Crystal & Symmetry & Theory & Result \\
\hline
Ta$_{2}$VNbC$_{2}$ & P3m1, trigonal & PBEsol & E$_{form}$ -0.56 eV/atom \\
Cu$_{3}$TaS$_{4}$ & I$\bar{4}$2m, tetragonal & PBEsol & calculated density 5.713 g cm⁻³; mean nearest-neighbour (NN) spacing 2.270 angstrom; unit-cell edge length a 5.271 angstrom; c lattice constant 10.46 angstrom; mean distance d$_{avg}$ of the 4 nearest atoms from the Ta site 2.303 angstrom \\